First-principles data

We ran PBE+D3(BJ) on a 2D slab of ordered Sb2Se1.5Te1.5 (space group Cm, no. 8) (2-layer slab) and found that its cleavage energy Ecl is 0.4 J/m^2.

We ran r²SCAN+rVV10 on a 2D slab of rucklidgeite (PbBi2Te4) (2-layer slab) and found that its cleavage energy Ecl is 0.3 J/m^2.